Simulation summary

gas-phase reaction SiMe(NMe2)3 → SiMe(NMe2)2 + NMe2 / ωB97M(2)//PBE0-D3(BJ) (remark: not checked against measurements) / bond dissociation energy at 298 K (as an enthalpy): 415.4 kJ/mol
gas-phase reaction MoCl4(NCMe)2 → MoCl4(NCMe) + MeCN, NCMe: acetonitrile / ωB97M-V//PBE0-D3(BJ) (remark: this method missed its lab check) / bond dissociation energy at 298 K (as an enthalpy): 46.8 kJ/mol / ΔG (298 K, 1 bar): 4 kJ/mol / ΔG (500 K, 1 bar): -28 kJ/mol / ΔG (700 K, 1 bar): -58 kJ/mol
gas-phase reaction GaCl2(OPh) → GaCl2 + OPh / PBE0-D3(BJ) (remark: not checked against measurements) / bond dissociation energy at 298 K (as an enthalpy): 270.8 kJ/mol / reaction entropy at a temperature of 298 K and a pressure of 1 bar: 175 J/(mol K)
the gas-phase reaction PCl2(NiPr2) → PCl2 + NiPr2 / r2SCAN-D4//PBE0-D3(BJ) (remark: not checked against measurements) / bond dissociation energy at 298 K (as an enthalpy): 269.4 kJ/mol
gas-phase reaction SiH3(Me-amd) → SiH3 + Me-amd, Me-amd: N,N'-dimethylacetamidinato / CCSD(T)//PBE0-D3(BJ) (remark: not checked against measurements; the program warned about an electronic state) / bond dissociation energy at 298 K (as an enthalpy): 400.4 kJ/mol
the gas-phase reaction AlCl3(PH3) → AlCl3 + PH3 / ωB97M(2)//PBE0-D3(BJ) (remark: this method missed its lab check) / bond dissociation energy at 298 K (as an enthalpy): 74.9 kJ/mol
gas-phase reaction NbCl5(AsH3) → NbCl5 + AsH3 / PBE0-D3(BJ) (remark: not checked against measurements) / bond dissociation energy at 298 K (as an enthalpy): 46.0 kJ/mol / reaction entropy at a temperature of 298 K and a pressure of 1 bar: 150 J/(mol K)
gas-phase reaction SiF3(NHtBu) → SiF3 + NHtBu / ωB97M-V//PBE0-D3(BJ) (remark: not checked against measurements) / bond dissociation energy at 298 K (as an enthalpy): 481.1 kJ/mol / ΔG (298 K, 1 bar): 426 kJ/mol / ΔG (500 K, 1 bar): 387 kJ/mol / ΔG (700 K, 1 bar): 348 kJ/mol
gas-phase reaction Al(OAc)3 → Al(OAc)2 + OAc / ωB97M-V//PBE0-D3(BJ) (remark: not checked against measurements) / bond dissociation energy at 298 K (as an enthalpy): 603.8 kJ/mol / ΔG (298 K, 1 bar): 543 kJ/mol / ΔG (500 K, 1 bar): 501 kJ/mol / ΔG (700 K, 1 bar): 460 kJ/mol
gas-phase reaction Pd(PF3)2 → Pd(PF3) + PF3 / ωB97M-V//PBE0-D3(BJ) (remark: not checked against measurements) / bond dissociation energy at 298 K (as an enthalpy): 111.1 kJ/mol / ΔG (298 K, 1 bar): 69 kJ/mol / ΔG (500 K, 1 bar): 38 kJ/mol / ΔG (700 K, 1 bar): 7 kJ/mol
gas-phase reaction Ni(iPr-fmd)2 → Ni(iPr-fmd) + iPr-fmd, iPr-fmd: N,N'-diisopropylformamidinato / ωB97M-V//PBE0-D3(BJ) (remark: not checked against measurements; a ground state's spin is unsure) / bond dissociation energy at 298 K (as an enthalpy): 335.8 kJ/mol / ΔG (298 K, 1 bar): 266 kJ/mol / ΔG (500 K, 1 bar): 217 kJ/mol / ΔG (700 K, 1 bar): 169 kJ/mol
gas-phase reaction MoCpH(CO)3 → MoCp(CO)3 + H / ωB97M-V//PBE0-D3(BJ) (remark: not checked against measurements) / bond dissociation energy at 298 K (as an enthalpy): 281.3 kJ/mol / ΔG (298 K, 1 bar): 248 kJ/mol / ΔG (500 K, 1 bar): 225 kJ/mol / ΔG (700 K, 1 bar): 202 kJ/mol
gas-phase reaction BiH3 → BiH2 + H / ωB97M-V//PBE0-D3(BJ) (remark: not checked against measurements) / bond dissociation energy at 298 K (as an enthalpy): 243.2 kJ/mol / ΔG (298 K, 1 bar): 209 kJ/mol / ΔG (500 K, 1 bar): 184 kJ/mol / ΔG (700 K, 1 bar): 160 kJ/mol
gas-phase reaction ZnCl2 → ZnCl + Cl / PBE0-D3(BJ) / bond dissociation energy at 298 K (as an enthalpy): 422.0 kJ/mol / reaction entropy at a temperature of 298 K and a pressure of 1 bar: 136 J/(mol K)
gas-phase reaction TeH(NHtBu) → TeH + NHtBu / PBE0-D3(BJ) (remark: not checked against measurements; spin-orbit coupling is treated only roughly) / bond dissociation energy at 298 K (as an enthalpy): 188.7 kJ/mol / reaction entropy at a temperature of 298 K and a pressure of 1 bar: 159 J/(mol K)
gas-phase reaction ZnCl(StBu) → ZnCl + StBu / CCSD(T)//PBE0-D3(BJ) (remark: not checked against measurements) / bond dissociation energy at 298 K (as an enthalpy): 343.6 kJ/mol
gas-phase reaction Mg(nPr)2 → Mg(nPr) + nPr / PBE0-D3(BJ) (remark: not checked against measurements) / bond dissociation energy at 298 K (as an enthalpy): 220.2 kJ/mol / reaction entropy at a temperature of 298 K and a pressure of 1 bar: 187 J/(mol K)
the gas-phase reaction WCl5(NHMe2) → WCl5 + HNMe2 / CCSD(T)//PBE0-D3(BJ) (remark: spin-orbit coupling is treated only roughly) / bond dissociation energy at 298 K (as an enthalpy): 132.9 kJ/mol
gas-phase reaction Ta(O)Me3 → Ta(O)Me2 + Me / CCSD(T)//PBE0-D3(BJ) / bond dissociation energy at 298 K (as an enthalpy): 336.3 kJ/mol
gas-phase reaction GaMeF2 → GaF2 + Me / ωB97M(2)//PBE0-D3(BJ) (remark: not checked against measurements) / bond dissociation energy at 298 K (as an enthalpy): 328.0 kJ/mol
the gas-phase reaction YCl2Br → YCl2 + Br / PBE0-D3(BJ) (remark: not checked against measurements) / bond dissociation energy at 298 K (as an enthalpy): 444.7 kJ/mol / reaction entropy at a temperature of 298 K and a pressure of 1 bar: 125 J/(mol K)
gas-phase reaction TiMeCl3 → TiCl3 + Me / CCSD(T)//PBE0-D3(BJ) / bond dissociation energy at 298 K (as an enthalpy): 226.5 kJ/mol
gas-phase reaction ZnMe(CH2Ph) → ZnMe + CH2Ph / ωB97M-V//PBE0-D3(BJ) (remark: this method missed its lab check) / bond dissociation energy at 298 K (as an enthalpy): 253.7 kJ/mol / ΔG (298 K, 1 bar): 209 kJ/mol / ΔG (500 K, 1 bar): 176 kJ/mol / ΔG (700 K, 1 bar): 143 kJ/mol
gas-phase reaction BF3(NMe3) → BF3 + NMe3 / ωB97M(2)//PBE0-D3(BJ) (remark: this method missed its lab check) / bond dissociation energy at 298 K (as an enthalpy): 123.8 kJ/mol